Calculated properties

a-SiO$_2$ with a surface OH coverage of 4.1 per nm², reaction O-H* + Ru(EtCp)2 → O-Ru(EtCp)* + EtCpH (Ru(EtCp)2 = bis(ethylcyclopentadienyl)ruthenium) at a full inhibitor layer of (dimethylamino)trimethylsilane (bound by SiMe3(NMe2) + H* → SiC3H9* + C2H7N; 2.8 per nm²), less one molecule per cell,, supercell area 1.45 nm², p$_{gas}$ = 10 Pa | transition-state theory on r2SCAN+rVV10 (remark: not checked against measurements; one patch of a glass that a learned potential made; the slab has a lower form; with estimated vibrations) | log10 k in s⁻¹ for the product desorption step at 250 °C: 5.0 | log10 of the fraction of impinging molecules that react at 250 °C: -24.5
amorphous Si3N4 with 4.3 NH2 and 4.3 NH per nm², reaction [CH3O3S]* + Ru(tmm)(CO)3 → [CH3O3S]Ru(tmm)(CO)2* + CO (Ru(tmm)(CO)3 = tricarbonyl(trimethylenemethane)ruthenium) at a full inhibitor layer of methanesulfonic acid (bound by MeSO3H + NH2* → CH3SO3* + NH3; 3.4 per nm²), less one molecule per cell,, 1.16 nm² cell, gas at 10 Pa | transition-state theory on optB88-vdW//r2SCAN+rVV10 (remark: not checked against measurements; its edge-sharing tetrahedra may be unusually reactive; one patch of a glass that a learned potential made; the slab has a lower form; with estimated vibrations) | log10 k in s⁻¹ for the product desorption step at 250 °C: 12.9